Simulation summary

[r2SCAN] Ag3In (I4/mmm), Ga substituting for In, 20% Ga (remark: doubtful: the k-mesh, or the interpolation on it, may be too coarse): unit-cell parameter a = 4.117 Å, cell length c = 8.537 Å
[HSE06] T′-lanthanum copper oxide (I4/mmm), substitutional Ca impurity at the Cu site (Ca_Cu), on 1 of 5 sublattice sites (remark: doubtful: it includes the strain energy of another functional's geometry): substitutional energy = -4.25 eV
[LDA] monoclinic Sb₄SSeTe₄ (Cm), isolated sheet, N = 2 layers (remark: doubtful): electron affinity = 4.37 eV
[PBEsol] tetragonal Ti₂Rh(001) slab (I4/mmm), film thickness 14.5 Å: density of states within about 0.2 eV of the Fermi energy = 1.210 states/eV per atom
[r2SCAN+rVV10] tetragonal CaRhNiSi₂(100) slab (I4̄m2), film thickness 5.9 Å: WF = 4.10 eV
[HSE06] monoclinic NbMoAl₆(010) slab (C2/m), film thickness 5.8 Å: net magnetic moment μ = 0.02 μB/atom
[PBEsol] Ir2Ga9 (Pc), Si substituting for Ga (site 4 of 9), 1 in 36: substitutional energy = 0.17 eV
[r2SCAN+D3(BJ)] tetragonal ordered Mg₀.₂₅Hg₀.₇₅Te (I4̄2m), substitutional Cd impurity at the Hg site (Cd_Hg) (site 1 of 2), on 1 of 12 sublattice sites: computed largest energy gap near the Fermi level = 0.510 eV, computed energy gap between occupied and unoccupied states = 0.510 eV